First-principles data

Co3SiAl2 (P4/mmm)
functional: HSE12
remark: doubtful; without LO-TO splitting
ω_max(Γ): 392 cm^-1

RbAu2PSe4 (I222)
functional: DFT-HSE06
calculated band gap: 2.2 eV

Al3GaP2As2 (Pmm2)
functional: DFT-PBEsol
cell volume per atom: 22 Å^3/atom

Mg2GeSiAs4 (I-4)
functional: DFT-HSE06
elastic tensor component C13: 50.98 GPa
elastic tensor component C33: 75.59 GPa
elastic tensor component C44: 44.12 GPa
polycrystalline Poisson's ratio ν (Hill average): 0.289
polycrystalline longitudinal sound velocity: 5.176 km s⁻¹
isotropic aggregate V_S: 2.821 km s⁻¹

gallium aluminum arsenide GaAl2As3 (Immm)
functional: WC
mean density of states in a window of roughly ±0.2 eV centred on E_F: 0.477 states/eV per atom

BaPbHf2O6 (Imm2)
functional: DFT-r2SCAN
lattice parameter a: 5.879 angstrom
cell length b: 8.301 angstrom
c-axis length: 5.932 angstrom
ρ: 9.150 g/cm³
avg. NN distance r_NN: 2.164 angstrom
average distance d_avg from Hf to the 6 nearest atoms: 2.090 angstrom

cadmium mercury zinc sulfide CdHgZn2S4 (R3m)
functional: PET-MAD-S 1.6+D3(BJ) (machine-learned potential)
heat of formation: -0.8 eV atom⁻¹

Ag-Ir compound AgIr7 (P4/mmm)
functional: HSE12
mean density of states in a window of roughly ±0.2 eV centred on E_F: 0.648 states/eV per atom